First-principles data

SnSiSSe monolayer of the SnS structure type whose top side carries Si and Se and whose bottom side carries Sn and S, in a form that is relaxed from a start with the two planes slid opposite ways, and the metals close together between the chalcogens, on the polar form's lattice by DFT-r2SCAN (remark: not checked against measurements; the gap closes away from the polar form, so it's sensitive to the k-mesh) → relative energy (polar phase set to zero) -281.35 meV per 4-atom cell
SnS-type GeSe monolayer, at -2% biaxial strain, in a form that is relaxed from a start with the two planes slid opposite ways, and the metals close together between the chalcogens, on the polar form's lattice by r2SCAN+rVV10 (remark: not checked against measurements; the gap closes away from the polar form, so it's sensitive to the k-mesh) → relative energy (polar phase set to zero) -92.24 meV per 4-atom cell
SnS-type GeS monolayer, at +2% biaxial strain, in a form that is relaxed from a start with the two planes slid opposite ways, and the metals close together between the chalcogens, on the polar form's lattice by DFT-r2SCAN (remark: not checked against measurements) → relative energy (polar phase set to zero) 53.13 meV per 4-atom cell
Janus monolayer of SnS-type Si2STe with the SiS half above and the SiTe half below, in a form that is relaxed from a start with the two planes slid opposite ways, and the metals close together between the chalcogens, on the polar form's lattice by r2SCAN+rVV10 (remark: not checked against measurements; the gap closes away from the polar form, so it's sensitive to the k-mesh) → relative energy (polar phase set to zero) -715.93 meV per 4-atom cell
SiGeSeTe monolayer of the SnS structure type whose top side carries Si and Se and whose bottom side carries Ge and Te, in a form with no polar shift, on the polar form's lattice by DFT-PBEsol (remark: not checked against measurements; the gap closes away from the polar form, so it's sensitive to the k-mesh; the gap closes, so it's sensitive to the k-mesh) → relative energy (polar phase set to zero) 126.96 meV per 4-atom cell